Simulation summary

MgCdGe2P4 in I-4 by r2SCAN meta-GGA => formation energy -0.29 eV per atom
(11-21) ThFe<sub>4</sub>Co surface in #187 by r2SCAN meta-GGA => surface energy 1.99 J/m²
(011) Sc<sub>3</sub>Ni<sub>3</sub>Al surface in #63, no spin by r2SCAN meta-GGA => work function 3.21 eV
MnRu3 in P63/mmc, no spin by r2SCAN meta-GGA => density 11.63 g/cm³, cohesive energy 5.40 eV/atom, states at Fermi level 0.842 per eV per atom